single cobalt adatom on Mo(110) whose surface layer is a quarter In; r²SCAN+rVV10 (remark: the added element's arrangement is assumed); nearest-neighbor Mo distance at the saddle point of the minimum-barrier hop: 2.32 Å; transition-state height above the clean surface's topmost atom, for the lowest-barrier hop: 1.52 Å; q_Bader(TS), lowest-barrier hop: 0.00 e; Hirshfeld spin moment (absolute value) of the diffusing adatom at the top of the lowest hopping barrier: 2.10 μB